Calculated properties

orthorhombic yttrium oxide nitrate (space group No. 54); r2SCAN and r2SCAN+rVV10; static εr: 9.2